According to r2SCAN ΔSCF on HSE06 geometries, an O atom (bonded to 1 H at 1.02 Å and 2 Ga at 1.86 to 2.02 Å; bonded to the added H; 4.2 Å into the amorphous InGaZnO4 from the interface) at a Ga vacancy with added H (charge -2; 3.0 Å into the amorphous InGaZnO4 from the interface) in a stack of a-SiO2/a-InGaZnO4 stack (remark: atoms' shifts narrowly missed their lab check; one small model of the interface; includes a wider rearrangement of the stack) has an O 1s core-level shift relative to the same atom in the defect-free structure of -0.06 eV.
At the r2SCAN ΔSCF level, a Zn atom (neighbours O at 1.93, 1.96 and 1.99 Å; H at 1.63 Å; nearest metal In at 3.12 Å; 1.63 Å from the defect) at an O vacancy holding two H (charge +2; as one H on metal and a hydroxyl; the missing O was bonded to 1 In, 1 Ga and 1 Zn; nearest metals Zn at 1.9 Å, Ga at 1.9 Å, In at 2.3 Å, Ga at 3.3 Å and In at 3.7 Å) in a-In–Ga–Zn–O with cation ratio In:Ga:Zn = 3:2:1 (remark: not checked against measurements; a learned potential made the glass; without the cell's charged background, about 0.2 eV higher per unit of positive charge) shows a Zn 2p XPS binding energy shift vs. the mean over Zn atoms in the defect-free film of 0.60 eV.
According to DD-r2SCAN, Ag on Zn's site in wurtzite ZnO (P63mc) (in its lowest form at each charge) (remark: not checked against measurements) has a relaxation volume in charge state +1 with the Fermi level at the valence band maximum of 7.9 Å³, a relaxation volume for q = +1, E_F at the CBM of 10.4 Å³, a change in formation energy per unit tensile biaxial strain in the (001) plane for charge state +1 with the Fermi level at the valence band maximum of -136 meV/%, a rate of change of the formation energy with uniaxial-stress tensile strain along [100], q = +1, Fermi energy at the valence band edge, lowest value over orientations of -74 meV/% and a max ∂E_form/∂ε for [100] uniaxial stress, tension positive, maximum taken over orientations, charge state q = +1, ε_F = VBM of -19 meV/%.
According to r2SCAN ΔSCF, an O atom (bonded to 3 Mo at 2.07 to 2.18 Å; 3.3 Å from the defect's centre; 1.3 Å outside the electrode's outer plane) at Ti on Al's site (2.3 Å into the amorphous Al2O3 from the electrode's outer plane) in a stack of Mo(110)/amorphous Al2O3/Mo(110) with an excess of 6.2 O atoms nm⁻² (remark: atoms' shifts narrowly missed their lab check; one small model of the interface; the stack has a lower, rebuilt form; includes a wider rearrangement of the stack; atoms move off their sites; the shift's zero is unsure by a few tenths of an eV) has a shift in the oxygen 1s core-electron binding energy from its mean between 3 and 5.5 Å from the metal in defect-free amorphous Al2O3 of -1.57 eV.